First-principles data

PBE predicts that Pb2SnTiSe6 in Pmm2 has a N(E) within ~0.2 eV of E$_{F}$ of 0.146 states/eV per atom.
revPBE+D3(BJ) gives PbCdI4 in P3m1, #156 (ε_biax = +2.4% in the (0001) plane) a strain energy per atom of 4.683 meV atom⁻¹ and a half-trace of the in-plane stress tensor (compression negative) of 0.824 GPa.
LDA predicts that CrN in I4/mmm (+1% biaxial strain in the (001) plane) (remark: doubtful) has a N(E) within ~0.4 eV of E$_{F}$ of 0.719 states/eV per atom.
PBEsol predicts that In$_{3}$GaSe$_{4}$ in I$\bar{4}$2m, tetragonal has an enthalpy of formation of -0.48 eV/atom.